Computed values

| Crystal | Theory | Remark | Result |
|---|---|---|---|
| Ti3Zr on amorphous ZrO2 | DFT (r2SCAN) | a learned potential made the glass; this method failed a lab check: effective work function on HfO₂ | effective work function 3.72 eV |
| AuCr/a-SiO2 | DFT (r2SCAN) | a learned potential made the glass | effective work function 4.32 eV; work function of the parted electrode 4.63 eV; unrelaxed work of separation 0.242 J/m² |
| Nb3Pb/a-HfSiO4 | DFT (r2SCAN) | a learned potential made the glass; this method failed a lab check: effective work function on HfO₂ | effective work function 4.46 eV |
| TiV/a-ZrO2 | DFT (r2SCAN) | a learned potential made the glass; this method failed a lab check: effective work function on HfO₂ | effective work function 3.85 eV |
| Ti3Bi/a-ZrO2 | DFT (r2SCAN) | a learned potential made the glass; this method failed a lab check: effective work function on HfO₂ | effective work function 3.74 eV |
| HfMo on amorphous HfO2 | DFT (r2SCAN) | a learned potential made the glass; this method failed a lab check: effective work function on HfO₂ | effective work function 3.50 eV |
| Ni3Ir/a-Al2O3 | DFT (r2SCAN) | a learned potential made the glass; this method failed a lab check: effective work function on HfO₂ | effective work function 4.43 eV |
| Nb3Zr/a-SiO2 | DFT (r2SCAN) | a learned potential made the glass | effective work function 3.66 eV; work function of the parted electrode 3.54 eV; unrelaxed work of separation 2.40 J/m² |